Calculated properties

At the DFT-PBE level, PdAuGaSb in P3m1 (lattice fixed to that of PdAuSnSb) shows a density of states within about 0.2 eV of the Fermi level of 0.473 states/eV per atom and a mean Fermi velocity of 6.625 10⁵ m/s. At the DFT-PBE level, gray antimony (Sb) (-1% equibiaxial strain in (10-10)) (remark: doubtful) shows a density of states within about 0.2 eV of the Fermi level of 0.091 states/eV per atom, a Drude plasma energy (mean over directions) of 2.205 eV and a resistivity times mean free path, ρλ (mean over directions) of 84.40 10⁻¹⁶ Ω m².